When Pt3 cluster adsorbed on clean TaC(100) (most stable flat-lying geometry) is calculated with r2SCAN+rVV10, the shortest Pt-Pt distance in the cluster is 2.64 Å, the shortest distance to a surface C atom is 1.98 Å, the net Bader charge of the cluster is -1.42 e, the Hirshfeld-partitioned net spin moment on the supported cluster is 0.0 Bohr magnetons and the metal–support adhesion energy of the whole cluster, with the free cluster held in its adsorbed shape (positive if bound) is 11.26 eV.
When the reaction Si3H8(g) → SiH(SiH3)2* + H* (dissociative adsorption) at two bonded surface atoms (bare Ge and bare Ge) on H-covered Ge(110) surface, apart from the reacting sites (1.36 nm² surface cell) is calculated with HSE06-D3(BJ)//r2SCAN+rVV10 (remark: not checked against measurements), the adsorption energy prior to reaction, negative for binding is -0.77 eV and the energy change on going from the separated reactants to the product is -2.07 eV.